At the r²SCAN level, a (10-10)-oriented Sc3Ru2NiSn3 surface (#189) (6.4 Å film) shows a density of electronic states g(E) within roughly 0.2 eV on either side of the Fermi level of 0.915 states/eV per atom.